When Mn₂FeCo (C2/m) (2 + 2 superlattice) is calculated with DFT (r2SCAN), the mean Co–neighbor distance (11 nearest neighbors) is 2.411 angstrom and the mean Fe–neighbor distance (11 nearest neighbors) is 2.402 angstrom.